Computed values

When a single O atom inserted into amorphous Ru50Zr50 (strongest binding site per cell, averaged across cells) is calculated with r2SCAN (remark: a most stable site has a host atom moved to another place, and a lower one may have been missed; a learned potential made the glass), the minimum O–host separation is 2.12 Å and the first-shell coordination number of O is 5.